Fe6GaB2 (#71) | r2SCAN | E_f -0.13 eV per atom